{"compound": "α-cristobalite SiO2(101) with 4.9 single silanols per nm²", "system": "band of the O-C stretch of CH3 bonded to O (the 3rd highest in wavenumber of 3 such; one mode per cell) at the reacting site before the step O-Hf(OMe)3* → O-HfH(OMe)2* + H2C=O (earlier: Hf(OMe)4 monomer binds at O-H and loses OMe as MeOH), 1.6 nm² cell", "method": "r2SCAN+rVV10", "remark": "not checked against measurements", "integrated IR absorption intensity per cell, polarised along the surface normal [km/mol]": 0.6}